Simulation summary

DFT-LDA run on gallium-doped wurtzite Al0.67Sc0.33N (16.7% of cation sites), (0001)-oriented film at 0% biaxial strain, single Al24Sc16Ga8N48 special quasirandom structure (remark: the same calculation in r2SCAN+rVV10 missed its lab check) finished: high-frequency dielectric constant perpendicular to the c axis = 5.55, extraordinary component of the high-frequency dielectric tensor, E ∥ c = 5.84
HSE run on Mg,O-codoped wurtzite GaN with 8.33% of the cation sites occupied by Mg and 8.33% of the anion sites by O, stress-free, Ga44Mg4N44O4 SQS supercell, one configuration (remark: the same calculation in r2SCAN+rVV10 missed its lab check) finished: high-frequency dielectric constant perpendicular to the c axis = 4.89, extraordinary component of the high-frequency dielectric tensor, E ∥ c = 5.02
r²SCAN+rVV10 run on wurtzite AlN with Zn on 16.7% of the cation sites and Si on 16.7% of the cation sites, (0001) film at -1% biaxial strain, one quasi-random Al32Zn8Si8N48 cell (remark: this method missed its lab check) finished: high-frequency dielectric constant perpendicular to the c axis = 4.44, extraordinary component of the high-frequency dielectric tensor, E ∥ c = 4.66
DFT-LDA run on calcium- and zirconium-codoped wurtzite GaN, with 12.5% and 12.5% of cation sites occupied, respectively, stress-free, Ga36Ca6Zr6N48 SQS supercell, one configuration (remark: the same calculation in r2SCAN+rVV10 missed its lab check) finished: high-frequency dielectric constant perpendicular to the c axis = 6.28, extraordinary component of the high-frequency dielectric tensor, E ∥ c = 6.47